AuIn2Ti (P4/mmm), substitutional gallium impurity at the indium site (Ga_In), 1-in-16 replacement | HSE06 | density of states within about 0.4 eV of the Fermi level 0.446 states/eV per atom
CoAlF6 (R-3), (10-10) surface, 4.3 Å film | LDA (remark: doubtful: it includes the strain energy of another functional's geometry) | surface energy 0.80 J/m²
Sm6O6TeS2 (P-31m) | rMS-RPBEl | net moment 2.00 μB per atom
RbSe8Ti5 (C2/m), neutral selenium monovacancy (V_Se) (site 3 of 4), 28-site supercell | HSE06 | density of states within about 0.4 eV of the Fermi level 0.272 states/eV per atom
CuHf4Rh (P4/mmm), (110)-oriented surface, 9.0-Å-thick slab | BEEF-vdW (remark: doubtful: it includes the strain energy of another functional's geometry) | surface energy 1.96 J/m²
Ni2Te3Ti (P2_1/m), neutral titanium antisite on the nickel site (Ti_Ni) (8-fold site), 24-site supercell | HSE06 | density of states within about 0.4 eV of the Fermi level 0.345 states/eV per atom
HfSiTi (P4/nmm) | PBEsol | density of states within about 0.2 eV of the Fermi level 0.797 states/eV per atom | shear modulus (Hill average) 69.53 GPa | Young's modulus (Hill average) 180.3 GPa | elastic constant C11 186.0 GPa | elastic constant C12 141.8 GPa | elastic constant C13 93.00 GPa
Al3V5 (I4/mmm), (100)-oriented surface, 3.7-Å-thick slab | PBEsol | surface energy 2.15 J/m²
AuCu2Sn3 (P6_3/mmc) | PBEsol | density of states within about 0.4 eV of the Fermi level 0.321 states/eV per atom
Ba2HfSe4 (P21/m), Ta substituting for Hf, 1 in 4 | SOGGA11 (remark: doubtful: it includes the strain energy of another functional's geometry) | substitution energy 2.52 eV
Ag2Ca4GaZn (R-3m), (11-20)-oriented surface, 5.1-Å-thick slab | PBEsol | work function 2.92 eV
BiMgRb (P4/nmm), (100)-oriented surface, 12.4-Å-thick slab | HISS | ionization potential 3.74 eV